{"compound": "hexagonal SiC", "space_group": "P63mc, hexagonal", "system": "He interstitial at the Si-core 90° basal Shockley partial dislocation, 4H polytype, Burgers vector 1/3⟨1-100⟩, line along ⟨11-20⟩, glide plane (0001), core structure: glide set, with the double-period reconstruction, one defect per 12.3 Å of line", "method": "r²SCAN", "shortest interatomic distance to He at the core in charge state 0 [Å]": 2.12, "Löwdin atomic charge of He at the dislocation core (defect charge state 0) [e]": 0.09, "distance from the dislocation core center to the most stable site, q = 0 [Å]": 1.5, "excess Voronoi cell volume in the defect-free core at its preferred segregation site (charge state 0) [%]": 5.0}